Computed values

AlGa3InP2As3 in Cm, No. 8 by r2SCAN → hole mass (harmonic mean over directions) 0.195 m_e, energy of mixing from In4AlP2As3 and Ga4AlP2As3 in the Cm structure 7.666 meV/atom
nickel monosilicide, slab cut parallel to the (100) plane, approximately 8 Å thick, with Al on the outermost Si sites by LDA → work function 4.3 eV